Computed values

[AM05] NiCu2 (space group Fm-3m), Pt substituting for Ni, 1 in 8 (remark: doubtful: it includes the strain energy of another functional's geometry): substitution energy = -0.3 eV
[DFT-PBE] VW3Ge2Si6 (space group C2/m), (100) surface, 11.8 Å film (remark: doubtful: it includes the strain energy of another functional's geometry): surface energy = 2.1 J/m2
[DFT-PBE] Ta2O5 (space group Cmmm), (110) surface, 11.1 Å film: electron affinity = 3.9 eV [experiment: Ta2O5 (phase not stated): electron affinity 3.3 eV]
[PW91] Ge4Te3Se, two-dimensional crystal: calculated band gap = 0.9 eV
[DFT-PBEsol] CuZn (space group R-3m), (10-10) facet, 3.8 Å thick film (remark: doubtful): density of states within about 0.2 eV of the Fermi level = 0.407 states/eV per atom
[DFT-PBE] AlSc2N3 (space group Immm), (001) surface, 13.9 Å film: ionization potential = 3.4 eV
[PW91] η-Zr4Ru2N, neutral Ru self-interstitial (Ru_i), 28-atom simulation cell, with respect to the elemental phases (remark: doubtful: it includes the strain energy of another functional's geometry): formation energy = 4.9 eV
[DFT-PBEsol] IrPtAg2 (space group Pmm2) (remark: doubtful): density of states within about 0.4 eV of the Fermi level = 0.822 states/eV per atom
[MACE-MPA-0 (machine-learned potential)] nickeline (nickel monoarsenide), (11-20) facet, 5.5 Å thick film: surface energy = 1.0 J/m2
[DFT-PBE] Ni2AlSb (space group Pmn21), (100) surface, 7.7 Å film: density of states within about 0.2 eV of the Fermi level = 0.477 states/eV per atom
[DFT-PBEsol] LaO (lanthanum monoxide) (space group Fm-3m): density of states within about 0.2 eV of the Fermi level = 0.484 states/eV per atom, mean Fermi velocity = 7.244 10⁵ m/s
[DFT-PBE] TaNbN2 (space group P-3m1), (10-10) facet, 5.1 Å thick film: density of states within about 0.2 eV of the Fermi level = 0.630 states/eV per atom
[DFT-PBEsol] TaWN2 (space group P-6m2), (11-20) facet, 8.7 Å thick film: calculated band gap = 0.0 eV
[SCAN] Hf3Ge4Si2 (space group C222): density of states within about 0.4 eV of the Fermi level = 0.343 states/eV per atom
[SevenNet-l3i5 (machine-learned potential)] ZnO (space group P42/mnm): formation energy = -1.4 eV/atom [experiment: ZnO (wurtzite, P63mc): formation enthalpy -83.17 kcal/mol]
[SevenNet-0 (machine-learned potential)] ScInAlN3 (space group P3m1), (11-20) facet, 6.2 Å thick film: surface energy = 1.4 J/m2